formula, symmetry, system, method, remark, WF [eV]
LaRhPdP2, P4/nmm, "(100) surface, 4.2 Å film", HSE, -, 3.89
Zr-Pd-Ag compound ZrPd5Ag2, I4/mmm, "(100) facet, 8.1 Å film", HSE, -, 4.42
NbNi, P4/mmm, "(110) surface, 7.6 Å film", HSE, -, 4.05
Hf-Co-Au compound Hf2CoAu, P2_1/m, "(001) facet, 12.2 Å film", HSE, -, 3.08
WMoCrC3, P3m1, "(11-20) surface, 8.5 Å film", r2SCAN+rVV10, -, 4.52
Au-Ag-In compound AuAg4In, P3m1, "(11-20) facet, 8.9 Å film", SOGGA, -, 4.19
YPdBC(100), P4/nmm, 7.4 Å film, r²SCAN, doubtful, 3.35
Ag-Cu compound Ag8Cu, -, "(100) thin film, about 9 Å thick ({731} on the underlying cubic axes), with Pd for the outermost Ag", r²SCAN, -, 4.47